Zn2SnO4 (P4122) with W/(W+Zn) = 3.12% (7.7×10²⁰ cm⁻³), ordered array of neutral impurities, 6 nearest-neighbor O, pure host's r2SCAN lattice, local symmetry 2, spin-orbit coupling neglected by LAK on r2SCAN geometries (remark: not checked against measurements) => penetration of the Fermi level into the conduction band 0.901 eV
amorphous 3:2:1 indium-gallium-zinc oxide, O atom (neighbours Ga at 1.83 Å (which has 4 O), In at 2.10 Å (6 O), In at 2.20 Å (6 O)), undefected host, quenched structure no. 2, broadening width 1 eV, energies corrected to reproduce the experimental peak in ZnO by r2SCAN with a full core hole (remark: such values missed their lab check; a learned potential made the glass) => onset energy of the oxygen K-edge NEXAFS spectrum at the 0.25 Mb level 531.97 eV, O K-edge XAS centroid (528–548 eV) 538.14 eV, E_peak (O K-edge XAS, peak 1 of 3) 534.0 eV, energy of the 2nd of 3 peaks in the O K-edge XANES 538.2 eV, position of the 3rd of 3 oxygen K-edge X-ray absorption peaks 541.1 eV
Nb substituting for Pd in amorphous Pd80Si20, average over sites by DFT (r2SCAN) (remark: not checked against measurements; a learned potential made the glass) => formation energy of the substitutional atom, bulk Nb and Pd references 0.12 eV
single Pt adatom on Rh(111) with both in-plane lattice constants reduced by 3% by RPBE (remark: the same calculation in r2SCAN+rVV10 missed its lab check on metal adatoms) => E_b of the adatom relative to the free atom (negative = bound) -4.023 eV
silver interstitial in amorphous Si4O5N2, averaged over cells with only the lowest-energy site of each counted by PBEsol on r2SCAN geometries (remark: not checked against measurements; a learned potential made the glass; charge or spin leaves the guest in some cells) => (+/0) thermodynamic transition level above the valence band edge 2.15 eV, acceptor ionization energy (0/-) 2.27 eV
clean GaN(10-10), surface Ga atom (bonded to 3 N, and to I of the adsorbate; 0.1 Å below the adsorbate-free surface's top heavy atom) beside reacted SiH2I2 (split into H2ISi (on Ga and N) and I (on Ga)), coverage 1.01 × 10¹⁴ cm⁻² by r2SCAN ΔSCF on r2SCAN+rVV10 geometries (remark: its lab check passed, but had no case like this; other products may be lower) => Ga 2p3/2 BE shift from the substrate signal 0.27 eV, initial-state part of BE(Ga 2p3/2) − BE(substrate Ga 2p3/2) 0.34 eV, Ga 2p3/2 core-level shift from the substrate line (final-state part only) -0.07 eV
gas-phase dissociative electron attachment e⁻ + SeMe(NEt2) → Se(NEt2) + CH3⁻ by B2GP-PLYP-D3(BJ)//ωB97X-D3(BJ) (remark: not checked against measurements) => thermodynamic energy threshold E_thr at 0 K 2.14 eV
chlorine-doped cubic SrTiO3 (space group Pm-3m), 2.08% O-site substitution, 1.0×10²¹ cm⁻³, neutral dopants on a regular lattice, r2SCAN cell of the dopant-free crystal, SOC off by TASK on r2SCAN geometries (remark: not checked against measurements; forms that distort the whole host were lower) => doping-induced shift of the lowest sublevel of the split valence band edge -0.082 eV, spectral weight of the lowest VBM-derived level 62 %, doping-induced shift of the second-lowest sublevel of the split valence band edge 0.008 eV, spectral weight in the next-to-lowest level arising from valence band edge splitting 33 %